With PBEsol (partly with r²SCAN force constants) + T-matrix and Boltzmann transport, we obtain for a Zr-for-Al substitution (Zr_Al) in AlAs (N_defect = 1e20 cm^-3, charge state +1, free-carrier scattering omitted) (remark: the same calculation in r2SCAN missed its lab check on dopants that give free carriers) a mean inverse phonon lifetime at 0.5 THz from the defect mass difference alone of 0.015 ns⁻¹, a mean inverse phonon lifetime at 1 THz from the defect mass difference alone of 0.33 ns⁻¹, a mean inverse phonon lifetime at 1.5 THz from the defect mass difference alone of 3.3 ns⁻¹, a mean inverse phonon lifetime at 2 THz from the defect mass difference alone of 33 ns⁻¹, a mean inverse phonon lifetime at 3 THz from the defect mass difference alone of 22 ns⁻¹ and a mean inverse phonon lifetime at 4 THz from the defect mass difference alone of 18 ns⁻¹.